| crystal | symmetry | theory | mean electron mass [m_e] |
|---|---|---|---|
| Sr2MgSb2 | Cmc2_1 | r2SCAN+rVV10 | 0.32 |
| BaCu2F8 | C2 | r2SCAN meta-GGA | 8.80 |
| Tl3TeCl7 | Cm | r2SCAN+rVV10 | 0.50 |
| Co7O2(AsO6)(AsO4) | Imma | r2SCAN+U | 0.42 |